Task: estimate the DFT (r2SCAN) result for a suspended 0.44 nm diameter [111]-oriented nanowire of OsSi (osmium silicide) in Pm3̄m, no. 221 (Os₃Si₃ per period, 6 atoms in total) (remark: this method missed its lab check on elements' work functions; magnetic here, unlike the bulk, perhaps spuriously).
Answer: electron work function 4.52 eV

Q: What does PBEsol on rescaled r2SCAN geometries give for a suspended 0.61 nm diameter [100]-oriented nanowire of RhSi (rhodium silicide) in Pnma, no. 62 (Rh₆Si₆ per period, 12 atoms in total) (remark: this method missed its lab check on elements' work functions)?
A: The electron work function is 4.69 eV.

Task: estimate the DFT (r2SCAN) result for a free-standing 0.63 nm thick (10-11) film of Re in P63/mmc (6 atomic layers, both faces Re-terminated and cut 0.35 Å above the next layer) (remark: this method missed its lab check on elements' work functions).
Answer: electron work function 5.00 eV

Q: What does rev-vdW-DF2 give for an adlayer of CN on Al/Cu-terminated θ-CuAl2(101) (1.41 nm² cell) (remark: the surface itself rearranges; lies above a mixture of thinner and denser layers in rev-vdW-DF2)?
A: The work function at a coverage of 2.8 per nm² is 5.09 eV and the layer-averaged Bader charge of the adsorbates at a surface density of 2.8 nm⁻² is -0.88 e.

Task: estimate the rev-vdW-DF2 result for CH₃O/Rh(100) (A = 1.16 nm²) (remark: a forced packing, past saturation).
Answer: work function at a coverage of 11.2 per nm² 3.54 eV and layer-averaged Bader charge of the adsorbates at a surface density of 11.2 nm⁻² -0.43 e

Task: estimate the DFT (r2SCAN) result for a freestanding 0.5-nm-thick (100)-oriented thin film of Al₂Sc intermetallic in Fd3̄m, no. 227 (5-layer slab, Al-terminated on both sides) (remark: this method missed its lab check on elements' work functions).
Answer: electron work function 4.35 eV

Task: estimate the PBEsol on rescaled r2SCAN geometries result for a suspended 0.92 nm diameter [100]-oriented nanowire of HfSi₂ (hafnium silicide) in Cmcm, no. 63 (Hf₅Si₁₀ per period, 15 atoms in total) (remark: this method missed its lab check on elements' work functions; partly reconstructed from the ideal cut).
Answer: electron work function 3.99 eV

Q: What does PBEsol on rescaled r2SCAN geometries give for a freestanding 1.14-nm-thick (110)-oriented thin film of Cu in Fm3̄m, no. 225 (9 layers of atoms, upper face decorated with ordered oxygen adatoms at an areal density of 5.5 nm⁻²) (remark: this method missed its lab check on elements' work functions)?
A: The work function Φ averaged over both faces is 5.02 eV.